Compound & Symmetry & Theory & Electric field gradient V$_{zz}$ at Au [×10²¹ V/m²] & Gold electric field gradient (EFG) asymmetry parameter & Absolute value of the nuclear quadrupole coupling constant of gold [MHz] & Highest zero-field quadrupole resonance frequency of the Au nuclei [MHz] \\
\hline
Ti$_3$AuCN & P$\bar{3}$m1 & DFT-r2SCAN & -33.8 & 0.00 & 447 & 223 \\